Computed values

Sc₂GeTe₄ (C2/m, monoclinic); hybrid DFT (HSE06); calculated energy band gap 0.78 eV
Ti4C3P (R-3m); DFT (r2SCAN); calculated energy band gap 0.00 eV
VIn3Al8Sb12 (P1); hybrid DFT (HSE06); calculated energy band gap 1.33 eV
Cu₂InAlTe₄ (I-4, tetragonal); r2SCAN+rVV10; calculated energy band gap 0.97 eV
Ga₁₆Ge₈OS₇ (I-4, tetragonal); r2SCANh; calculated energy band gap 1.11 eV
Zr₁₂Zn₁₂P (F-43m, cubic), no spin; DFT (r2SCAN); calculated energy band gap 0.00 eV
ZrCoCd (Cmcm, orthorhombic); DFT (r2SCAN); calculated energy band gap 0.00 eV
Sr₂₄V₁₅O₆₀(AsO₄) (R3m, rhombohedral); DFT (r2SCAN); calculated energy band gap 4.10 eV
Zn₂₄V₁₅SbO₆₄ (Cm, monoclinic); hybrid DFT (HSE06); calculated energy band gap 4.33 eV
Mg₃MoO₆ (R3, rhombohedral); hybrid DFT (HSE06); calculated energy band gap 3.99 eV
potassium triniobate (Cmcm, orthorhombic); DD-r2SCANH with spin-orbit coupling; calculated energy band gap 5.28 eV [expt.: optical gap 3.06 eV (solid-state synthesis, photocatalyst powder)]
CaPbAl₄O₈ (P2₁, monoclinic); G0W0 with spin-orbit coupling; calculated energy band gap 5.88 eV